Calculated properties

PBEsol gives barium lead fluoride (BaPbF4) (P4/mmm, No. 123) a Debye temperature ΘD from the average sound velocity of 249.2 K.